Computed values

PBE+D3(BJ) predicts that anticotunnite caesium selenide has a formation enthalpy of -1.34 eV atom⁻¹. revTPSS predicts that Ta2O5 [Pmm2] (remark: doubtful: it includes the strain energy of another functional's geometry) has a formation enthalpy of -2.70 eV atom⁻¹. Experiment gives Ta2O5 (phase not stated) a formation enthalpy of -488.8 kcal/mol, or -3.028 eV/atom (298 K, combustion calorimetry).